Calculated properties

[GFN1-xTB (tight binding)] orthorhombic Al3P2As (Imm2) (remark: without LO-TO splitting): ω_max(Γ) = 402 cm⁻¹